Simulation summary

crystal; case; functional; remark; monolayer thickness (from the uncoated surface's top atom to the molecules', not counting H) [Å]
bare (111)-oriented copper surface; ordered monolayer of the alcohol C18H38O (R-OH → RO* + ½ H2, R = octadecyl), 4.55 molecules/nm², 1 per cell; rev-vdW-DF2; this kind of calculation missed its lab check; 19.5
bare monoclinic HfO2(001); ordered monolayer of the phosphonic acid C10H6F17O3P (R-PO(OH)2 → RPO3H* + H*, R = 1H,1H,2H,2H-perfluorodecyl, H* on a surface anion), 2.53 molecules per nm², 2 per cell; rev-vdW-DF2; "this kind of calculation missed its lab check; protons moved, so the layer isn't quite the equation's product; includes a rearrangement of the surface"; 11.1
bare (0001)-oriented cobalt surface; ordered monolayer of the amine C6H7N (R-NH2 → RNH2*, R = phenyl), 3.17 molecules/nm², 1 per cell; rev-vdW-DF2; this kind of calculation missed its lab check; 4.9
clean monoclinic ZrO2(-111); ordered monolayer of the amine C18H39N (R-NH2 → RNH2*, R = octadecyl), 2.25 molecules/nm², 1 per cell; rev-vdW-DF2; this kind of calculation missed its lab check; 10.5
clean TiO2 anatase (101); ordered monolayer of the thiol C12H10S (R-SH → RS* + H*, R = biphenyl-4-yl, H* on a surface anion), 5.17 molecules/nm², 2 per cell; rev-vdW-DF2; this kind of calculation missed its lab check; 10.1
bare TiN(100); ordered monolayer of the thiol C6H6S (R-SH → RS* + ½ H2, R = phenyl), 3.74 molecules per nm², 1 per cell; rev-vdW-DF2; this kind of calculation missed its lab check; 5.2
bare α-Al2O3(0001); ordered monolayer of the amine C10H6F17N (R-NH2 → RNH2*, R = 1H,1H,2H,2H-perfluorodecyl), 2.04 molecules per nm², 2 per cell; rev-vdW-DF2; this kind of calculation missed its lab check; 9.1
bare (110)-oriented molybdenum surface; ordered monolayer of the thiol C11H24OS (R-SH → RS* + ½ H2, R = 11-hydroxyundecyl), 4.77 molecules/nm², 1 per cell; rev-vdW-DF2; this kind of calculation missed its lab check; 14.5
bare (110)-oriented tungsten surface; ordered monolayer of the carboxylic acid C11H5F17O2 (R-COOH → RCOO* + ½ H2, R = 1H,1H,2H,2H-perfluorodecyl), 2.36 molecules/nm², 1 per cell; rev-vdW-DF2; this kind of calculation missed its lab check; 11.5
bare (0001)-oriented ruthenium surface; ordered monolayer of the alcohol C4H10O (R-OH → RO* + ½ H2, R = butyl), 4.54 molecules/nm², 2 per cell; rev-vdW-DF2; this kind of calculation missed its lab check; 5.7
clean monoclinic WO3(001); ordered monolayer of the sulfonic acid C18H38O3S (R-SO3H → RSO3* + H*, R = octadecyl, H* on a surface anion), 3.69 molecules/nm², 2 per cell; rev-vdW-DF2; this kind of calculation missed its lab check; 16.8